Computed values

| Crystal | Space group | Functional | Result |
|---|---|---|---|
| La4Y5Sc2 | C2/m | r2SCAN | 5d orbital population per La atom (occupied states) 2.5; centre of gravity of the occupied La 5d states with respect to the Fermi energy -0.99 eV; 4f orbital population per La atom (occupied states) 0.1; centre of gravity of the occupied La 4f states with respect to the Fermi energy -0.53 eV; 4d orbital population per Y atom (occupied states) 1.9; centre of gravity of the occupied Y 4d states with respect to the Fermi energy -0.88 eV |
| ZrPtAl2 | Pnma | r2SCAN | 4d orbital population per Zr atom (occupied states) 3.1; centre of gravity of the occupied Zr 4d states with respect to the Fermi energy -2.44 eV; 5d orbital population per Pt atom (occupied states) 9.0; centre of gravity of the occupied Pt 5d states with respect to the Fermi energy -4.43 eV; 3p orbital population per Al atom (occupied states) 2.3; centre of gravity of the occupied Al 3p states with respect to the Fermi energy -3.70 eV |
| TlGd2CuS4 | Cmcm | r2SCAN | 6s orbital population per Tl atom (occupied states) 1.9; barycentre of the filled part of the Tl 6s band referenced to the valence band edge Ev -4.50 eV; 6p orbital population per Tl atom (occupied states) 0.9; 5d orbital population per Gd atom (occupied states) 1.8; 4f orbital population per Gd atom (occupied states) 7.1; barycentre of the filled part of the Gd 4f band referenced to the valence band edge Ev -5.06 eV |
| Pt8InAl2 | C2/m | r2SCAN | E_form -0.60 eV/atom |
| Mg4PdAg2Au | R-3m | r2SCAN | unscreened free-carrier plasma energy ħω_p 7.38 eV; minimum Drude plasma frequency over polarization directions 6.74 eV; lowest plasmon frequency 7.75 eV; −Re(ε)/Im(ε) at a wavelength of 633 nm 1.1; total solar absorptance of an opaque surface 18 %; light transmittance τv of a 10 nm layer 27 % |
| Na3In3GeO8 | R-3m | r²SCAN shifted to the HSE06 gap | RI (long-wavelength limit) 1.81; electronic contribution to the dielectric constant 3.29; n at 589 nm 1.85; long-wavelength Δn 0.098; birefringence at a wavelength of 589 nm 0.106; νd 33 |
| fcc Ar | - | r²SCAN+rVV10 | average net Bader charge per Ar atom 0.00 e |
| Pd8Pt | I4/mmm | r2SCAN | nearest-neighbour Pd–Pd distance 2.76 Å; closest Pd–Pt contact distance 2.76 Å |
| La3Pd4Zn2 | C2/m | r2SCAN | ρ × λ (worst axis) 24.8 ×10⁻¹⁶ Ω m² |
| SrAlB3O6F2 | P2_1/c | r²SCAN shifted to the HSE06 gap | refractive index at 16° from [001] at a wavelength of 589 nm 1.50; refractive index n along [010] at λ = 589 nm 1.57; refractive index n at 36° from [100] (λ = 589 nm) 1.59 |
| La2Ir3ZnSb4 | P-4m2 | r2SCAN | ε2 at 3 eV excluding the intraband (Drude) term 13; ε2 at 5 eV excluding the intraband (Drude) term 8.1 |
| C26H30O19 | C2 | r²SCAN+rVV10 | effective mass of electrons 38.00 m_e |
| EuGdSe2 | R-3m | r²SCAN+rVV10 | europium electric field gradient (Vzz) -1.17 ×10²¹ V/m²; Eu quadrupolar asymmetry parameter ηQ 0.00; magnitude of e²qQ/h at the Eu site 25.5 MHz; highest NQR transition frequency for Eu 7.65 MHz; gadolinium electric field gradient (Vzz) -0.31 ×10²¹ V/m²; Gd quadrupolar asymmetry parameter ηQ 0.00 |
| Pd8Pt2Al | C2/m | r2SCAN | average net Bader charge per Pd atom -0.19 e; average net Bader charge per Pt atom -0.19 e; average net Bader charge per Al atom 1.87 e |
| MnP4O12 | Pbcn | r²SCAN+U | mean Bader atomic volume of manganese 6.5 Å³; mean Bader atomic volume of phosphorus 2.9 Å³; mean Bader atomic volume of oxygen 16.5 Å³ |
| NbAu8 | I4/mmm | r2SCAN | atomic volume 17.8 Å³/atom |